{"compound": "a Si dangling bond (backed by three Si) near the interface of SiO2 on Si(001) (model 3)", "system": "0.8 Å into the Si from interface 2, total charge -1, reaction: Si-H + H in a bond of the channel → bare Si + H2", "method": "r2SCAN + harmonic transition-state theory", "remark": "one path at one site in one model; the bonds that change differ from those named; the products have a lower arrangement; only H's modes are counted; no tunnelling; the same calculation in HSE06 missed its lab check", "reverse-rate isotope ratio, H over D, at T = 125 °C": 3.7, "reverse-rate isotope ratio, H over D, at T = 400 °C": 2.6}
{"compound": "O vacancy in the vicinity of the a-InGaZnO₄/a-HfO₂ interface", "system": "0.7 Å into the amorphous HfO2 from interface 2, total charge 0, reaction: the O vacancy + H2 → 2 H on its cations", "method": "r2SCAN + harmonic transition-state theory", "remark": "one path at one site in one model; a lower spin state wasn't relaxed; only H's modes are counted; no tunnelling; not checked against measurements", "reverse-rate isotope ratio, H over D, at T = 125 °C": 3.2, "reverse-rate isotope ratio, H over D, at T = 400 °C": 2.0}
{"compound": "a regular O atom near the interface of amorphous SiO2 on amorphous InGaZnO4", "system": "2.2 Å into the amorphous InGaZnO4 from interface 1, total charge +1, reaction: O-H → H on another O, sought towards the channel's middle", "method": "r2SCAN + harmonic transition-state theory", "remark": "one path at one site in one model; the products have a lower arrangement; only H's modes are counted; no tunnelling; not checked against measurements", "reverse-rate isotope ratio, H over D, at T = 125 °C": 3.9, "reverse-rate isotope ratio, H over D, at T = 400 °C": 2.4}
{"compound": "SiO₂ on Si₀.₇₅Ge₀.₂₅(001) pseudomorphic to Si", "system": "Si dangling bond (backed by two Si and one Ge, a centre of the Pb family) near the interface, 0.9 Å into the Si0.75Ge0.25 from interface 1, total charge 0, reaction: Si-H → bare Si + H in a nearby bond", "method": "r2SCAN + harmonic transition-state theory", "remark": "one path at one site in one model; more than one step, with one saddle converged; the products have a lower arrangement; only H's modes are counted; no tunnelling; the same calculation in HSE06 missed its lab check", "reverse-rate isotope ratio, H over D, at T = 125 °C": 1.9, "reverse-rate isotope ratio, H over D, at T = 400 °C": 1.6}
{"compound": "regular Ge-O bond near the interface of GeO2 on Ge(001)", "system": "1.4 Å into the amorphous GeO2 from interface 1, total charge 0, reaction: Ge-O + HF → Ge-F + H-O", "method": "r2SCAN + harmonic transition-state theory", "remark": "one path at one site in one model; may include a change elsewhere in the stack; the bonds that change differ from those named; more than one step, with one saddle converged; only H's modes are counted, with one too many at the saddle; no tunnelling; not checked against measurements", "reverse-rate isotope ratio, H over D, at T = 125 °C": 1.1, "reverse-rate isotope ratio, H over D, at T = 400 °C": 1.0}
{"compound": "AsGaIn≡As• near Al₂O₃ on As-terminated In₀.₅Ga₀.₅As(001)", "system": "1.4 Å into the In0.5Ga0.5As from interface 2, the lower As-terminated (001) face of In0.5Ga0.5As against Al2O3, total charge 0, reaction: among the atoms of As• + H2O, a step that breaks O-H and forms As-H", "method": "r2SCAN + harmonic transition-state theory", "remark": "one path at one site in one model; a more direct path may be much lower; only H's modes are counted; no tunnelling; not checked against measurements", "reverse-rate isotope ratio, H over D, at T = 125 °C": 2.2, "reverse-rate isotope ratio, H over D, at T = 400 °C": 1.8}
{"compound": "O vacancy in the near-interface region of amorphous Al₂O₃ on (001)-oriented bixbyite In₂O₃", "system": "1.1 Å into the amorphous Al2O3 from interface 2, total charge +1, reaction: H in the O vacancy → the vacancy + H on a nearby anion", "method": "r2SCAN + harmonic transition-state theory", "remark": "one path at one site in one model; an end point may not be fully relaxed; more than one step, with one saddle converged; the products have a lower arrangement; only H's modes are counted, with one too many at the saddle; no tunnelling; not checked against measurements", "reverse-rate isotope ratio, H over D, at T = 125 °C": 1.1, "reverse-rate isotope ratio, H over D, at T = 400 °C": 1.1}
{"compound": "O vacancy close to the Si(001)/Si₄O₅N₂ interface", "system": "4.7 Å into the amorphous Si4O5N2 from interface 1, total charge +1, reaction: among the atoms of Si-H-Si, a step that breaks Si-H and forms N-H", "method": "r2SCAN + harmonic transition-state theory", "remark": "one path at one site in one model; a more direct path may be much lower; the products have a lower arrangement; only H's modes are counted; no tunnelling; not checked against measurements", "reverse-rate isotope ratio, H over D, at T = 125 °C": 4.8, "reverse-rate isotope ratio, H over D, at T = 400 °C": 2.6}
{"compound": "near-interface Si dangling bond with two C and one N back-bonds at nitrided SiO2 on 4H-SiC(11-20)", "system": "0.6 Å into the 4H-SiC from interface 1, total charge 0, reaction: Si• + HF → Si-F + H", "method": "r2SCAN + harmonic transition-state theory", "remark": "one path at one site in one model; the products have a lower arrangement; only H's modes are counted; no tunnelling; not checked against measurements", "reverse-rate isotope ratio, H over D, at T = 125 °C": 1.2, "reverse-rate isotope ratio, H over D, at T = 400 °C": 1.3}
{"compound": "silicon dangling bond with three silicon back bonds near the interface of HfO₂ on SiO₂/Si(001)", "system": "0.6 Å into the Si from interface 4, the lower (001) face of Si against SiO2, total charge 0, reaction: Si• + NH3 → Si-NH2 + H", "method": "r2SCAN + harmonic transition-state theory", "remark": "one path at one site in one model; the released atom ends up bonded, not free; the bonds that change differ from those named; the products have a lower arrangement; only H's modes are counted; no tunnelling; not checked against measurements", "reverse-rate isotope ratio, H over D, at T = 125 °C": 2.0, "reverse-rate isotope ratio, H over D, at T = 400 °C": 1.7}
{"compound": "an O vacancy near the interface of amorphous Al2O3 on amorphous InGaZnO4", "system": "0.2 Å into the amorphous InGaZnO4 from interface 1, total charge +1, reaction: H in the O vacancy → the vacancy + H on a nearby anion", "method": "r2SCAN + harmonic transition-state theory", "remark": "one path at one site in one model; the products have a lower arrangement; only H's modes are counted; no tunnelling; not checked against measurements", "reverse-rate isotope ratio, H over D, at T = 125 °C": 5.0, "reverse-rate isotope ratio, H over D, at T = 400 °C": 2.7}
{"compound": "O vacancy in the vicinity of the a-In₃GaZn₂O₈/a-Al₂O₃ interface", "system": "2.2 Å into the amorphous Al2O3 from interface 1, total charge +2, reaction: H in the O vacancy + H on a nearby anion → the vacancy + H2", "method": "r2SCAN + harmonic transition-state theory", "remark": "one path at one site in one model; only H's modes are counted, with one too many at the saddle; no tunnelling; not checked against measurements", "reverse-rate isotope ratio, H over D, at T = 125 °C": 1.4, "reverse-rate isotope ratio, H over D, at T = 400 °C": 1.3}
{"compound": "oxygen atom at a regular site near the amorphous HfO₂/amorphous In₃GaZn₂O₈ interface", "system": "0.5 Å into the amorphous In3GaZn2O8 from interface 1, total charge +1, reaction: O-H → H on another O, sought towards the channel's middle", "method": "r2SCAN + harmonic transition-state theory", "remark": "one path at one site in one model; only H's modes are counted; no tunnelling; not checked against measurements", "reverse-rate isotope ratio, H over D, at T = 125 °C": 3.8, "reverse-rate isotope ratio, H over D, at T = 400 °C": 2.4}
{"compound": "O vacancy in the vicinity of the a-InGa₃Zn₂O₈/a-Al₂O₃ interface", "system": "6.7 Å into the amorphous InGa3Zn2O8 from interface 2, total charge +1, reaction: H in the O vacancy → the vacancy + H on a nearby anion", "method": "r2SCAN + harmonic transition-state theory", "remark": "one path at one site in one model; an end point may not be fully relaxed; more than one step, with one saddle converged; the path dips below its end; the products have a lower arrangement; only H's modes are counted; no tunnelling; not checked against measurements", "reverse-rate isotope ratio, H over D, at T = 125 °C": 4.3, "reverse-rate isotope ratio, H over D, at T = 400 °C": 2.4}
{"compound": "oxygen atom at a regular site near the amorphous Al₂O₃/amorphous InGaZn₄O₇ interface", "system": "0.2 Å into the amorphous Al2O3 from interface 1, total charge +1, reaction: O-H → H on another O, sought towards the channel's middle", "method": "r2SCAN + harmonic transition-state theory", "remark": "one path at one site in one model; only H's modes are counted; no tunnelling; not checked against measurements", "reverse-rate isotope ratio, H over D, at T = 125 °C": 3.8, "reverse-rate isotope ratio, H over D, at T = 400 °C": 2.4}